Al(CH3CH(CH2)CH3)2(CH2CHCH2)* on Ni2Al3(10-11) (Al-terminated) | optB88-vdW//rev-vdW-DF2 (remark: the same calculation in rev-vdW-DF2 missed its lab check; some starts fell apart, so it may be short-lived) | adsorption energy E_ads (negative = bound): -2.53 eV | formation energy (reference species: Al(s), CH4(g), H2(g)): 5.71 eV
GaN(10-10) with one NH2 on each top Ga and one H on each top N, with adsorbed SiH2Cl2, molecular adsorption, coverage 1.01 nm⁻² | rev-vdW-DF2//r²SCAN+rVV10 (remark: not checked against measurements) | adsorption energy (negative if bound): -1.06 eV